Computed values

Mg14ZnSb in Amm2 by r²SCAN → average net Bader charge per Mg atom 0.71 e, average net Bader charge per Zn atom -2.71 e, average net Bader charge per Sb atom -2.48 e
Sr2Rh4GaAs3 in P-4m2 by r²SCAN → rigidity modulus 44.6 GPa, E 119 GPa, Poisson's ratio 0.34, mass density 7.89 g/cm^3, bulk modulus 120 GPa, universal elastic anisotropy index 0.23
PbBi2Po4 in R-3m by r2SCAN+rVV10 → electron DOS mass m_de 0.072 m_e, N_C (300 K) 4.8e+17 cm⁻³, energy separation between the two lowest conduction bands 0.62 eV, m_h* 0.13 m_e, m_dh* 0.15 m_e, effective valence band density of states (300 K) 1.4e+18 cm⁻³
Sc2Pd7Au3 in Fmmm by r²SCAN → imaginary part of the dielectric constant due to interband transitions at 0.5 eV 66, imaginary part of the dielectric constant due to interband transitions at 0.75 eV 34, imaginary part of the dielectric constant due to interband transitions at 1 eV 34, imaginary part of the dielectric constant due to interband transitions at 1.25 eV 26, imaginary part of the dielectric constant due to interband transitions at 1.5 eV 25, imaginary part of the dielectric constant due to interband transitions at 2 eV 22
K3Mg2SbO6 in C2/m by r²SCAN → potassium 3p occupation number per atom 5.9, DOS-weighted average of E − E_VBM over occupied K 3p states -12.28 eV, antimony 5s occupation number per atom 0.7, DOS-weighted average of E − E_VBM over occupied Sb 5s states -6.81 eV, antimony 5p occupation number per atom 1.1, DOS-weighted average of E − E_VBM over occupied Sb 5p states -3.56 eV
K4La3BiO8 in R-3m by r²SCAN → average net Bader charge per K atom 0.81 e, average net Bader charge per La atom 2.04 e, average net Bader charge per Bi atom 1.75 e, average net Bader charge per O atom -1.39 e
Tl2PbOsO6 in R-3, 189Os Mössbauer spectrum by r²SCAN → osmium isomer shift δ_IS (rel. to Ir-189 source) -2.19 mm/s
Y6AgS4 in Cmcm by r²SCAN → small-sphere absorption in water over the 400–700 nm range 35 μm²/μm³, small-sphere absorption in water over the 700–1350 nm range 7.1 μm²/μm³
Sr2MnCu3As4 in P-4m2 by r²SCAN → ⟨V_Bader⟩(Sr) 18.1 Å3, ⟨V_Bader⟩(Mn) 14.1 Å3, ⟨V_Bader⟩(Cu) 14.7 Å3, ⟨V_Bader⟩(As) 24.3 Å3
Rb2IrCl4F2 in C2/m by r2SCAN+rVV10 → electron effective mass 7.30 m_e
Pb3V2O8 in P21/c by r²SCAN → oxygen 2p occupation number per atom 4.8, DOS-weighted average of E − E_VBM over occupied O 2p states -2.24 eV
CuZn2Ga6 in R3 by r²SCAN → plasma frequency ω_p 6.94 eV, rms Fermi velocity ⟨v_F²⟩^(1/2) 10.3 ×10⁵ m/s, product of resistivity and mean free path 11.4 ×10⁻¹⁶ Ω m², lowest free-carrier plasma energy 6.79 eV, maximum plasma energy ħω_p 7.02 eV, ρλ product along the best axis 11.4 ×10⁻¹⁶ Ω m²
DyTi2Ga4 in I4/mmm by r²SCAN → average volume per atom 18 Å^3/atom
LaMgPtAu in R3m by r²SCAN → imaginary part of the dielectric constant due to interband transitions at 0.5 eV 61, imaginary part of the dielectric constant due to interband transitions at 0.75 eV 39, imaginary part of the dielectric constant due to interband transitions at 1 eV 27, imaginary part of the dielectric constant due to interband transitions at 1.25 eV 24, imaginary part of the dielectric constant due to interband transitions at 1.5 eV 16, imaginary part of the dielectric constant due to interband transitions at 2 eV 14
KSrInAs2 in C2/m by r2SCAN+rVV10 shifted to the HSE06 gap → computed offset of the absorption onset above the band gap 0.10 eV, direct absorption onset at α = 10 μm⁻¹ 2.26 eV, α_direct at λ = 589 nm 8.3 per μm, ideal PCE at 0.5 μm absorber thickness (direct transitions only) 23.3 %
Rh8Pt2Sn in C2/m by HSE → computed E_gap 0.0 eV
La3Ir7Ga2 in R-3m by r²SCAN → small-sphere absorption in water over the 400–700 nm range 14 μm²/μm³, small-sphere absorption in water over the 700–1350 nm range 3.2 μm²/μm³
V2Cu in P21/m by r²SCAN → bulk resistivity times mean free path along the axis where the product is largest 26.9 ×10⁻¹⁶ Ω m²
Pb2Cd(BO3)2 in C2/m by r²SCAN → r2SCAN gap without SOC 2.99 eV
BaLaCoNbO6 in P1 by r2SCAN+U → formation energy -3.0 eV per atom
U2Co6Al19 in C2/m by r²SCAN → aluminum 3p occupation number per atom 2.1, Al 3p-band center vs. E_F (occupied states) -3.90 eV
BaMg5 in P6/mmm by r²SCAN → barium 5p occupation number per atom 6.0, Ba 5p-band center vs. E_F (occupied states) -13.95 eV
RbSbB2O6 in Cc by HSE → computed minimum direct band gap 5.14 eV, computed band gap including spin-orbit coupling 4.87 eV, computed smallest direct gap including spin–orbit coupling (SOC) 5.14 eV
Nb6FeRu in I4/mmm by r²SCAN → plasma frequency ω_p 4.70 eV, rms Fermi velocity ⟨v_F²⟩^(1/2) 4.79 ×10⁵ m/s, product of resistivity and mean free path 12.0 ×10⁻¹⁶ Ω m², lowest free-carrier plasma energy 3.85 eV, maximum plasma energy ħω_p 5.08 eV, ρλ product along the best axis 10.5 ×10⁻¹⁶ Ω m²